## 4-atom Re cluster on CH3-covered Si(111) with full coverage of one CH3 on each top-layer Si atom, most favorable adsorption geometry found, cluster unreacted with the surface
r2SCAN+rVV10 results
remark: this method missed its lab check; may include a change of the surface itself; rests on an intact structure that is metastable against reacting with the surface
energy released per atom when isolated adatoms aggregate into the cluster (positive if exothermic): 3.11 eV
detachment energy of one atom to an isolated adatom: 5.24 eV
energy to split into supported clusters of 2 and 2 atoms: 5.84 eV

## monoclinic HfO2 (P21/c), Ti on Hf's site next to interstitial O, charge -1, spin 1/2, about C1 symmetry, nucleus: O with 1 O at 2.03 Å and 3 Hf at 2.08 to 2.22 Å, 2.03 Å from the atom with the most spin
r2SCAN on HSE06 geometries results
remark: this charge is never the stable one; in a test radical the isotropic part was over 25% off the all-electron value
¹⁷O isotropic hyperfine coupling constant: -69.9 MHz
anisotropic part b of the ¹⁷O hyperfine interaction (A∥ = a_iso + 2b): -64.7 MHz